Calculations on polar o-HfO2 with 3.12% of the cations replaced by Mg and 1.56% of the O sites left vacant as compensation ((001) layer under equibiaxial strain of -2%, one Hf31MgO63 special quasi-random cell, domain-wall-free switching through Pbcm with oxygen displaced across the cation layers) with GGA-PBEsol (remark: the same calculation in r2SCAN+rVV10 missed its lab check; real films switch at far lower fields) yield an ideal coercive field from the steepest point of the switching energy profile, forward of 20.2 MV/cm and a theoretical intrinsic coercivity from the steepest slope of the polarization-reversal path, backward of 21.3 MV/cm. With PBEsol ΔSCF on HSE06 geometries, we obtain for an N atom (bonded to 4 Ga at 1.95 to 1.96 Å; 6.1 Å into the GaN from the interface at the N face (000-1) of GaN) in a stack of GaN(0001)–Al2SiO5 interface structure (remark: atoms' shifts narrowly missed their lab check; one small model of the interface) a ΔE_B(N 1s) referenced to the average line position inside the GaN of 0.00 eV, an initial-state N 1s binding-energy shift with respect to the average line position in the GaN interior of 0.00 eV and a final-state contribution to the N 1s core-level shift relative to the mean line inside the GaN of 0.00 eV. With r2SCAN on HSE06 geometries, we obtain for Re at the Si position in quartz (silicon(IV) oxide) (No. 154) (charge -1, spin 2, about C2 symmetry, nucleus: Si with 4 O at 1.58 to 1.63 Å, 3.18 Å from the atom with the most spin, mean of 2 alike) (remark: the ground state is unsure; the isotropic part lacks core polarization) a ²⁹Si a_iso of -6.95 MHz and an axial spin-dipolar term b of the ²⁹Si A-tensor (A∥ = a_iso + 2b) of -0.71 MHz. Calculations on a free-standing (111) nanofilm (thickness 1.24 nm) of copper (No. 225) (6 layers of atoms, upper face decorated with ordered hydrogen adatoms (9 nm⁻²), J ∥ [10-1], T = 300 K) with PBEsol on rescaled r2SCAN geometries (remark: not checked against measurements) yield a ballistic conductance per unit width of 13.6 G₀/nm, a specific ballistic conductance G_b/A of 0.855 ×10¹⁵ S/m², a ballistic conductance per unit area relative to bulk of 0.722, a σ/σ_bulk (same constant τ) of 0.513 and a ballistic conductance ratio G/G_clean (same crystallographic direction) of 0.702.